Computed values

r²SCAN+rVV10 run on a free-standing (110) film of 8 cation layers cut from polar orthorhombic (Pca21) Hf0.5Zr0.5O2, polar axis c, Hf and Zr in alternate planes, with 1 × (O replaced by 2 F) on each face per 37 Å² cell (remark: the same calculation in HSE06 missed its lab check; the k-mesh can miss a band edge) finished: average bulk-referenced IP of the two surfaces = 8.32 eV
r²SCAN+rVV10 run on a free-standing (101) film of 4 cation layers cut from polar orthorhombic (Pca21) HfO2, polar axis c, with 1 × (OH⁻ added on the positive face and H⁺ added on the negative face) per 36 Å² cell (remark: the same calculation in HSE06 missed its lab check; sensitive to the arrangement of H; the k-mesh can miss a band edge) finished: ionization energy from the bulk VBM at the positive polar surface = 6.45 eV, ionisation energy from the bulk band edge (polarisation's negative face) = 6.58 eV
r²SCAN+rVV10 run on a free-standing (101) film of 8 cation layers cut from polar orthorhombic (Pca21) ZrO2, polar axis c, bare (remark: the same calculation in HSE06 missed its lab check; it may have no barrier to the lower form; only metastable; the k-mesh can miss a band edge) finished: ionization energy from the bulk VBM at the positive polar surface = 5.95 eV, ionisation energy from the bulk band edge (polarisation's negative face) = 7.62 eV